{"compound": "half-Heusler TiPtGe", "space_group": "F-43m", "system": "Mg substituting for Ti, 1 in 8", "method": "MACE-MPA-0 (machine-learned potential)", "substitutional energy [eV]": 1.09}
{"compound": "Sr2Ti3O8", "space_group": "C2/m", "system": "In replacing Ti (In_Ti) (site 2 of 2), 1 in 6", "method": "PBEsol", "substitutional energy [eV]": 7.16}
{"compound": "Hf2Zr2NbS10", "space_group": "P3m1", "system": "Se substituting for S (site 4 of 10), 1 in 30", "method": "r2SCAN", "D(E) averaged from about 0.4 eV below to about 0.4 eV above EF [states/eV per atom]": 0.201}
{"compound": "h-TiAl2", "method": "HSE06", "D(E) averaged from about 0.4 eV below to about 0.4 eV above EF [states/eV per atom]": 0.347}
{"compound": "TaSe3", "space_group": "P21/m", "system": "Sr substituting for Ta (site 1 of 2), 1 in 12", "method": "rVV10", "substitutional energy [eV]": 0.41}
{"compound": "Hf3V2Ge3", "space_group": "P63/mcm", "system": "Ta replacing Hf (Ta_Hf), 1 in 12", "method": "r2SCAN", "D(E) averaged from about 0.4 eV below to about 0.4 eV above EF [states/eV per atom]": 0.568}
{"compound": "Y3Ru2Au", "space_group": "P4/mmm", "system": "Cd replacing Au (Cd_Au), 1 in 4", "method": "optB86b-vdW", "D(E) averaged from about 0.4 eV below to about 0.4 eV above EF [states/eV per atom]": 0.541}
{"compound": "In3AlGa2N5As", "space_group": "Cm", "method": "PET-OMat-S (machine-learned potential)", "V/N [Å³/atom]": 15.3}
{"compound": "ScPt3Ga3", "space_group": "R-3", "system": "neutral Pt interstitial, 28-atom cell", "method": "r2SCAN", "D(E) averaged from about 0.4 eV below to about 0.4 eV above EF [states/eV per atom]": 0.333}
{"compound": "Ag2CuGa2", "space_group": "I4mm", "method": "optB88-vdW", "D(E) averaged from about 0.4 eV below to about 0.4 eV above EF [states/eV per atom]": 0.309}
{"compound": "MgSn2Sb2", "space_group": "Cmc21", "method": "r²SCAN+SOC", "remark": "doubtful", "D(E) averaged from about 0.2 eV below to about 0.2 eV above EF [states/eV per atom]": 0.165}
{"compound": "(1 1 0)-oriented B2 RhZn surface", "system": "18.9 Å film", "method": "BLYP", "electron work function [eV]": 4.28}
{"compound": "(1 1 0)-oriented CsRbTe3 surface", "space_group": "Cmc21", "system": "20.5 Å film", "method": "r²SCAN+SOC", "remark": "doubtful: it includes the strain energy of another functional's geometry", "γ_surf [J/m^2]": 0.16}
{"compound": "(1 0 0)-oriented Ca2MgS3 surface", "space_group": "Immm", "system": "11.6 Å film", "method": "HISS", "calculated Eg [eV]": 3.17}
{"compound": "Mn2PtAg", "space_group": "F222", "method": "optB86b-vdW", "calculated Eg [eV]": 0.00}
{"compound": "(10-11)-oriented SrSn2Ge2 surface", "space_group": "P-3m1", "system": "10.6 Å film", "method": "PBEsol+D3(BJ)", "remark": "doubtful: it includes the strain energy of another functional's geometry", "γ_surf [J/m^2]": 0.78}
{"compound": "Ba2Ca2Sn2As3P", "space_group": "Cm", "method": "HSE06", "enthalpy of mixing ΔH_mix from the Cmc21 end members BaCaSnAs2 and BaCaSnP2 [meV per atom]": 6.350}
{"compound": "(1 0 0)-oriented Sr2Cu2ZnO2S2 surface", "space_group": "I4/mmm", "system": "7.9 Å film", "method": "vdW-DF-cx", "VBM depth below vacuum [eV]": 3.96}
{"compound": "Sn4Bi2P", "space_group": "R-3m", "method": "MACE-MPA-0 (machine-learned potential)", "remark": "without LO-TO splitting", "highest Γ-point phonon frequency [cm⁻¹]": 154}
{"compound": "Ba2Sr3Ca4", "space_group": "C2/m", "method": "PBEsol", "remark": "without LO-TO splitting", "highest Γ-point phonon frequency [cm⁻¹]": 131}
{"compound": "Ga2NAs", "space_group": "R3m", "system": "(11-20) surface, 7.2 Å film", "method": "PET-OMAD-S (machine-learned potential)", "γ_surf [J/m^2]": 0.28}
{"compound": "Ag4Cu3Al", "space_group": "R3m", "method": "r²SCAN+SOC", "remark": "doubtful: it includes the strain energy of another functional's geometry", "enthalpy of formation [eV/atom]": 0.06}
{"compound": "(1 1 0)-oriented Ir5Pt surface", "space_group": "P4/mmm", "system": "7.7 Å film", "method": "r2SCAN", "remark": "doubtful", "D(E) averaged from about 0.2 eV below to about 0.2 eV above EF [states/eV per atom]": 1.400}
{"compound": "Ca3Pt2In3", "space_group": "P31m", "system": "Ir replacing Pt (Ir_Pt), 1 in 6", "method": "PET-OMat-S (machine-learned potential)", "substitutional energy [eV]": 1.10}